First-principles data

| compound | space group | method | result |
|---|---|---|---|
| Rb3USb3Se8 | No. 166 | r2SCAN+rVV10 | occupation n_4p per Rb atom 6.0; centroid of the occupied Rb 4p PDOS (E_VBM = 0) -11.52 eV; occupation n_6d per U atom 2.4; occupation n_5f per U atom 2.9; centroid of the occupied U 5f PDOS (E_VBM = 0) -0.62 eV; occupation n_5s per Sb atom 2.0 |
| PrCo2Ge2 | No. 139 | r2SCAN meta-GGA | Pr 5d contribution to N(EF) in states per eV per Pr atom 0.59; Co 3d contribution to N(EF) in states per eV per Co atom 0.76; Ge 4s contribution to N(EF) in states per eV per Ge atom 0.027; Ge 4p contribution to N(EF) in states per eV per Ge atom 0.23 |
| Cu3PdBr8 | No. 12 | HSE06 hybrid DFT | max abs(m) in Cu atomic spheres 0.57 μB; max abs(m) in Br atomic spheres 0.15 μB |
| C10H22N4O8 | No. 1 | HSE06 hybrid DFT | theoretical band gap Eg 4.1 eV |
| Cu3PtO6 | R3 | r2SCAN meta-GGA | magnetic moment 0.0 μB/atom |
| ordered Sr0.75Ca0.25Al2 | No. 156 | r2SCAN meta-GGA | principal component of the electric field gradient at the calcium site 0.10 ×10²¹ V/m²; asymmetry parameter of the electric field gradient at Ca 0.00; magnitude of CQ(Ca) 0.100 MHz; highest NQR transition frequency for Ca 0.021 MHz |
| CaNiGe2Si | No. 107 | r2SCAN meta-GGA | occupation n_3p per Si atom 3.0; Si 3p-band center vs. EF (occupied states) -3.55 eV |
| PdAl4Si | No. 166 | r2SCAN meta-GGA | absorption cross section per unit volume of a small sphere in water from 400 to 700 nm 12 μm²/μm³; absorption cross section per unit volume of a small sphere in water from 700 to 1350 nm 5.0 μm²/μm³ |